Simulation summary

Compound; Space group; Case; Theory; Remark; Result
a-Ga-Zn-O (cation ratio Ga:Zn = 2:1); -; "Ga atom (bonded to 4 O; 3.49 Å from the defect) at an O vacancy holding one H (charge +1; as H on metal; the missing O was bonded to 3 Ga; nearest metals Ga at 1.8 Å, Ga at 1.9 Å, Ga at 2.8 Å, Ga at 3.5 Å and Ga at 3.7 Å)"; LAK on r2SCAN geometries; "such values missed their lab check; a learned potential made the glass; includes a lasting rearrangement of the glass"; ⁷¹Ga quadrupolar coupling constant C_Q -23.4 MHz
amorphous SiO2 surface carrying 4.1 × 10¹⁴ OH/cm²; -; "band of the O-H stretch of hydrogen-bonded OH bonded to Si (the lower in wavenumber of 2 such; one mode per cell) at the reacting site before the step O-H* + O-Hf(OH)3* → (O)2Hf(OH)2* + H2O (earlier: HfCl4 binds at O-H and loses Cl as HCl, then H2O replaces the grafted group's Cl with OH, releasing HCl (three times)), 1.5 nm² cell"; r2SCAN+rVV10; "such values missed their lab check in r2SCAN+rVV10; one small patch, and a learned potential made the glass"; "harmonic vibrational frequency 3127 cm-1; harmonic wavenumber ν̃ of the deuterated analogue (D instead of H) 2286 cm-1"
a-In-Ga-O (cation ratio In:Ga = 1:2); -; Ga atom (bonded to 4 O at 1.83 to 1.87 Å) (the lower in coupling of 2 such), defect-free, quenched sample 7; r2SCAN with semicore states; "such values missed their lab check; a learned potential made the glass"; ⁷¹Ga quadrupolar coupling constant C_Q 11.4 MHz
amorphous In-Ga-Zn-O (In:Ga:Zn = 4:1:1); -; O atom (bonded to 4 In at 2.16 to 2.24 Å), defect-free, quenched sample 7; LAK on r2SCAN geometries; "such values missed their lab check; a learned potential made the glass; the sign means little, as η is near 1"; C_Q (e²qQ/h) of ¹⁷O 1.50 MHz
the reaction Ru(cymene)(tmm)* → Ru(cyclo[C(CH(CH3)2)CHCHC(CH2)CHCH])(tmm)* + H* on Ru(0001) precovered with 7.5 NH per nm²; -; 1.59 nm² cell, cymene: p-cymene, tmm: trimethylenemethane; optB88-vdW//rev-vdW-DF2; "the same calculation in rev-vdW-DF2 missed its lab check on clean surfaces' barriers; the layer has a lower arrangement that the search missed; it binds differently on the clean surface"; change in transition-state energy from the clean surface, with both energies relative to the gas 1.17 eV
MoBr4* dissociation to MoBr3* + Br* on the (112) face of Si-terminated tetragonal MoSi2 carrying 4.0 N(CH3)2 per nm²; -; 1.24 nm² cell; harmonic transition-state theory on rev-vdW-DF2; "this method missed its lab check on clean surfaces' barriers; the surface itself rearranges; the layer rearranges into a higher form than its reference, and a lower one may exist; the path may rise further; only an estimate, as no saddle converged; may be too fast, as any rise to the separated fragments isn't counted"; decadic logarithm of the reactive sticking coefficient at 300 °C in the absence of blocking by the layer -10.7
Hf1 O4 Si1; I4_1/amd, no. 141; nickel incorporated on the hafnium sublattice (Ni_{Hf}), in its lowest form at each charge; DD-r2SCAN; "the supercell may bias an open shell's anisotropy; not checked against measurements"; "lowest principal value of the elastic dipole tensor for q = -2, EF = E_VBM (positive = expansive) 1.3 eV; P2 (principal elastic dipole components ordered P1 ≤ P2 ≤ P3, positive = expansive), q = -2, EF = E_VBM 1.5 eV; largest eigenvalue of the defect force-dipole tensor at charge -2, with the Fermi level at the valence band edge (positive when the defect expands the lattice) 10.6 eV"
cubic BAs; F-43m; Mn on B's site, net spin 3 μB at charge +1 and 4 μB at charge 0; HSE06; may be a broken-symmetry spin state; "offset ΔQ of the potential energy curve minima for charge states +1 and 0 1.24 amu^½ Å; maximum ionic displacement between the +1 and 0 charge states 0.05 Å"
MoO2Cl2(ads) → MoO2Cl(ads) + Cl(ads) on Si-terminated Mo3Si(110) at an Cl precoverage of 7.4 nm⁻²; -; 1.35 nm² cell; harmonic transition-state theory on rev-vdW-DF2; "this method missed its lab check on clean surfaces' barriers; the barrier may be too high, as the path starts above the reactants' lowest state; the layer rearranges into a higher form than its reference, and a lower one may exist; the saddle is mainly another motion than the bond's breaking; may be too fast, as any rise to the separated fragments isn't counted"; decadic logarithm of the reactive sticking coefficient at 300 °C in the absence of blocking by the layer -11.5
interstitial H in amorphous In-Y oxide (In:Y = 5:1); -; Fermi level at the conduction band minimum, against ½H2; HSE06; "a learned potential made the glass; not checked against measurements; some of its traps are shallow in r2SCAN, and may ionise in a larger cell"; std. dev. of formation energy over sites, q = -1 0.32 eV
amorphous In-Ga-Zn oxide (In:Ga:Zn = 2:1:1); -; "Ga atom (bonded to 4 O; 2.97 Å from the defect) at interstitial H (charge -1; as a hydroxyl; nearest metals Ga at 2.4 Å, In at 2.5 Å, Ga at 2.7 Å, Zn at 2.7 Å and In at 2.7 Å)"; HSE06 on r2SCAN geometries; "such values missed their lab check; a learned potential made the glass; metals trap two of the electrons, and in HSE06 such forms are almost never as stable as charge +1; includes a lasting rearrangement of the glass"; ⁷¹Ga quadrupolar coupling constant C_Q -18.4 MHz
the gas-phase protolysis Ir(cod)Cp + HCOOH → Ir(HCOO)(cod) + CpH; -; cod: 1,5-cyclooctadiene; ωB97M-V//ωB97X-D3(BJ); this method missed its lab check on transition metals' reaction enthalpies; "reaction enthalpy ΔHr (298 K) 90.6 kJ mol⁻¹; Gibbs free energy change for the reaction at 100 °C and 1 bar 89.0 kJ mol⁻¹; Gibbs free energy change for the reaction at 200 °C and 1 bar 88.5 kJ mol⁻¹; Gibbs free energy change for the reaction at 300 °C and 1 bar 88.0 kJ mol⁻¹; Gibbs free energy change for the reaction at 400 °C and 1 bar 87.4 kJ mol⁻¹"
a 5-atom Mg cluster on monolayer h-BN; -; lowest form found, unreacted with the surface; rev-vdW-DF2; "the same calculation in r2SCAN+rVV10 missed its lab check; a larger cell may hold a lower, longer shape"; "energy gain per atom on clustering of isolated adatoms (positive if clustering is favorable) 0.23 eV; adatom detachment energy (one atom, final state an isolated adatom) 0.25 eV; formation energy per atom relative to the bulk metal 1.00 eV; average binding energy per atom of the supported cluster, free-atom reference (positive = bound) 0.37 eV; energy to split into supported clusters of 3 and 2 atoms 0.74 eV"
diamond (C); -; oxygen substitutional (O_{C}), net spin 1 μB at charge -1 and 0 μB at charge -2; r2SCAN + one-dimensional multiphonon theory with HSE06 coupling; "one charge would lose its carrier to a band; such values missed their lab check badly, and real capture can be far faster"; direct nonradiative multiphonon electron capture cross section at T = 300 K, initial charge state -1 5e-24 cm²
pristine Al(111) after an uptake of 4.8 O atoms nm⁻²; -; recoil ejection of O from the surface, kick along the outward normal to the O atom, which has 3 O-Al bonds to the surface and lies 0.01 Å below the highest atom, 0.83 nm² cell at 0 K, one trajectory after a recoil of 9.763 eV; r2SCAN molecular dynamics; -; "magnetic moment from the spin density inside the O's atomic spheres at a simulation time of 60.09 fs 1.25 Bohr magnetons; magnetic moment from the spin density inside the O's atomic spheres at a simulation time of 76.22 fs 1.30 Bohr magnetons; magnetic moment from the spin density inside the O's atomic spheres at a simulation time of 94.17 fs 1.34 Bohr magnetons; magnetic moment from the spin density inside the O's atomic spheres at a simulation time of 115.17 fs 1.36 Bohr magnetons"
a-Al2O3/a-InGaZnO4 stack; -; "In atom (bonded to 4 O at 2.07 to 2.31 Å and 1 S at 2.46 Å; bonded to the added S; 1.2 Å into the amorphous InGaZnO4 from the interface) at an O vacancy with added S (charge 0; 0.3 Å into the amorphous Al2O3 from the interface) in a stack"; HSE06; "one small model of the interface; includes a wider rearrangement of the stack"; IAO partial charge on In in the ground state 1.14 e
4H-SiC; P63mc; Mg on Si's site next to P on C's site, 4H polytype, charge +2, spin 3/2, on the quasi-cubic site of C and the quasi-cubic site of Si, about C3v symmetry, nucleus: Si with 4 C at 1.85 to 1.88 Å, 1.85 Å from the atom with the most spin, mean of 6 alike; HSE06; -; "site spin magnetisation (Voronoi-cell integration) 0.000 electrons; s-orbital spin population in the atom's PAW sphere -0.004 electrons; site-projected net spin of p character (PAW sphere) -0.007 electrons; d-orbital spin population in the atom's PAW sphere 0.009 electrons"
rhombohedral LaAlO3; R-3c, no. 167; complex of an interstitial hydrogen atom and an interstitial hydrogen atom (H_{i}–H_{i}), charge 0, Ci symmetry, local vibrational mode: the 2nd highest of 5, a hindered rotation of H2, far from harmonic; PBEsol at r2SCAN's lattice; -; harmonic frequency 1732 cm-1
AlN(0001) with 75% of the surface Al atoms terminated by OH and 25% by H2O, after adsorption of 6.0 HCl/nm²; -; removal of one surface atom as AlCl3(g), 1.00 nm² cell; r2SCAN+rVV10; "not checked against measurements; a rebuilt layer, which a real surface needn't reach; an upper bound; the polar slab has an unscreened field; the starting surface has a lower form"; E_removal (easiest site found, any ligands from the surface) 3.50 eV
CH3NH2* → CH2NH2* + H* on the Si-terminated Mo5Si3(110) surface; -; -; harmonic transition-state theory on rev-vdW-DF2; this method missed its lab check on barriers; "log10 of the rate constant of the forward reaction in s⁻¹ at 200 °C 3.7; log10 of the rate constant of the forward reaction in s⁻¹ at 300 °C 5.2; log10 of the rate constant of the forward reaction in s⁻¹ at 400 °C 6.2; log10 of the reverse rate constant in s⁻¹ at 300 °C, per site at unit coverages 3.0; log₁₀ of the surface reaction probability per collision from the gas phase at 300 °C -2.7"
Si(100)-(2×1), with one Cl on each dimer atom; -; "surface Si atom (bonded to 3 Si, and to Si of the adsorbate; 1.9 Å below the adsorbate-free surface's top heavy atom) beside reacted SiH2 (turned into ClH2Si (with Cl from the slab, on Si)), coverage 0.85 per nm²"; HSE06 ΔSCF on r2SCAN+rVV10 geometries; "its lab check passed, but had no case like this; other products may be lower"; "BE(Si 2p3/2) relative to E_vac of the surface prior to adsorption (single-line experimental calibration) 105.09 eV; binding energy offset of the silicon 2p3/2 photoemission peak from the substrate's own peak 0.02 eV"
B1 MgO; -; complex of boron incorporated on the magnesium sublattice and aluminum incorporated on the magnesium sublattice (B_{Mg}–Al_{Mg}), in its lowest form at each charge; HSE06; "the supercell may bias an open shell's anisotropy; not checked against measurements"; "lowest (most negative or least positive) strain derivative of the formation energy among defect orientations, (001) biaxial tension, charge state +1, Fermi level at the valence band maximum 24 meV/%; largest (most positive) strain derivative of the formation energy among defect orientations, (001) biaxial tension, charge state +1, Fermi level at the valence band maximum 43 meV/%; dE_f/dε for uniaxial stress ∥ [110] (ε > 0 in tension, q = +1, EF = E_VBM, min. over orientations) -32 meV/%; maximum strain derivative of the defect formation energy over orientations, uniaxial tension along [110], charge state +1, Fermi level at the VBM 73 meV/%"
ordered Hf0.5Zr0.5O2; Pc, no. 7; complex of an interstitial hydrogen atom and gallium incorporated on the hafnium sublattice (H_{i}–Ga_{Hf}), polar orthorhombic phase, Hf and Zr in alternate (001) planes, charge -1, spin 1/2, about C1 symmetry, nucleus: O with 1 Ga at 1.99 Å, 2 Zr at 2.17 to 2.21 Å and 1 Hf at 2.23 Å, 1.99 Å from the atom with the most spin; r2SCAN on HSE06 geometries; "this charge is never the stable one; the sign means little, as η is near 1"; nuclear quadrupole coupling constant of ¹⁷O -1.46 MHz
the aqueous cleavage of the Si-N bond of SiF2-NH in the ring SiF2NH(SiH2NH)3 (a cluster model of silicon nitride) by acid hydrolysis with H3O⁺; -; 3 further explicit waters, etchant at 1 mol/L, associative path; ωB97M-V/SMD//B3LYP-D4; "this method missed its lab check; the change with temperature is unreliable; ωB97M-V's Si-N barriers are far below those from measured etch rates"; "free energy of activation ΔG_act (80 °C, max. rise from reactants or any prior minimum) 62.7 kJ mol⁻¹; log10 of the reaction rate per bond in 1/s from the Eyring equation at 80 °C with 1 M etchant 3.6; free energy of activation ΔG_act (160 °C, max. rise from reactants or any prior minimum) 76.7 kJ mol⁻¹; log10 of the reaction rate per bond in 1/s from the Eyring equation at 160 °C with 1 M etchant 3.7"